DFT results

Mg-Ti co-doped wurtzite AlN with 8.33% Mg and 8.33% Ti on the cation sites, σ = 0, single SQS configuration, Al40Mg4Ti4N48
functional: HSE06
remark: this method missed its lab check
theoretical energy gap (counting any defect levels): 3.3 eV

Mg-substituted wurtzite BeO (25% cation-site substitution), σ = 0, single SQS configuration, Be36Mg12O48
functional: LDA
remark: the same calculation in HSE06 missed its lab check
theoretical energy gap (counting any defect levels): 5.9 eV

antipolar orthorhombic (Pbca) ZrO2 with C on 6.25% of the cation sites, stress-free, one quasi-random Zr30C2O64 cell
functional: HSE06 on r2SCAN+rVV10 geometries
remark: not checked against measurements
theoretical energy gap (counting any defect levels): 5.2 eV

Y-substituted wurtzite Al0.75Sc0.25N (16.7% cation-site substitution), (0001) film, +2% biaxial strain, one Al28Sc12Y8N48 SQS
functional: r2SCAN
remark: the same calculation in HSE06 missed its lab check
theoretical energy gap (counting any defect levels): 3.1 eV

vacancy-compensated N-doped HfO2 (monoclinic, P21/c) with 3.12% N on anion sites and 1.56% vacancies on O sites, pseudomorphic to the polar phase's (111) plane biaxially strained by 0%, adopting its own minimum-energy orientation, Hf32O61N2 cell
functional: LDA
remark: not checked against measurements; the monoclinic phase is strongly distorted
theoretical energy gap (counting any defect levels): 3.4 eV

polar orthorhombic (Pca21) Hf0.5Zr0.5O2 with Ca on 3.12% of the cation sites and compensating vacancies on 1.56% of the O sites, (001) film at -2% biaxial strain, one quasi-random Zr16Hf15CaO63 cell, uniform polarization reversal through the tetragonal structure
functional: HSE06 on r2SCAN+rVV10 geometries
theoretical energy gap (at the transition state): 5.5 eV

B3-type GaN with cation-site occupancies of 33.3% Zn and 16.7% Ta, σ = 0, single SQS configuration, Ga24Zn16Ta8N48
functional: r2SCAN
remark: the same calculation in HSE06 missed its lab check
theoretical energy gap (counting any defect levels): 1.1 eV

Zn-substituted wurtzite BeO (33.3% cation-site substitution), σ = 0, single SQS configuration, Be32Zn16O48
functional: HSE06
remark: this method missed its lab check
theoretical energy gap (counting any defect levels): 5.3 eV

polar o-HfO2 with 3.12% of the cations replaced by Sr and 1.56% of the O sites left vacant as compensation, (111) film, +2% biaxial strain, one Hf31SrO63 SQS
functional: PBEsol
remark: not checked against measurements
theoretical energy gap (counting any defect levels): 3.7 eV

wurtzite AlN, (0001) film at +1% biaxial strain
functional: LDA
remark: the same calculation in HSE06 missed its lab check
theoretical energy gap: 4.2 eV

zincblende GaN with 8.33% Lu cation substitution, σ = 0, single SQS configuration, Ga44Lu4N48
functional: r2SCAN+rVV10
remark: the same calculation in HSE06 missed its lab check
theoretical energy gap (counting any defect levels): 2.3 eV

Ce-doped t-ZrO2 (P42/nmc, 12.5% cation substitution, dopants clustered on adjacent sites), fully relaxed Zr28Ce4O64 supercell
functional: HSE06 on r2SCAN+rVV10 geometries
remark: not checked against measurements
theoretical energy gap (counting any defect levels): 4.1 eV